Simulation summary

BaSrZrSnO6 [F-43m] was studied in r²SCAN, where its E_f equals -3.03 eV atom⁻¹.
Within r²SCAN, α-niobium subcarbide [Pnma] is found to have an E_f of -0.59 eV atom⁻¹. When Nb2C (Co2N type) is measured, the formation enthalpy is -44.5 kcal/mol, or -0.643 eV/atom (298 K).
SrLaTe2 [R-3m] was studied in r²SCAN+rVV10, where its E_f equals -1.90 eV atom⁻¹.
KLa2NbO6 [C2/m] was studied in HSE06, where its E_f equals -3.13 eV atom⁻¹.
Rb2P3 [Fmmm] was studied in r²SCAN+rVV10, where its E_f equals -0.56 eV atom⁻¹.
BaCaSn [Pnma] was studied in r²SCAN+rVV10, where its E_f equals -0.84 eV atom⁻¹.
Within r²SCAN, Cu2GaAlSe2S2 [C2] is found to have an E_f of -0.74 eV atom⁻¹.
Cu3Ga3SiSe8 [P-4] was studied in HSE06, where its E_f equals -0.61 eV atom⁻¹.